First-principles data

HSE run on LaAuSb in P63/mmc finished: theoretical band gap = 0.00 eV